We ran r2SCAN+rVV10 on Pb2Au4SeS3 (C2) and found that its mass per unit volume is 9.40 g/cm^3 and its cohesive energy E_c is 3.61 eV per atom.
We ran DFT-PBE on Ca₂Hf₅O₁₂ (calcium hafnium oxide) (P1, No. 1) and found that its mass per unit volume is 7.98 g/cm^3, its energy above the lowest-energy combination of other phases is 22 meV/atom and its cohesive energy E_c is 7.24 eV per atom.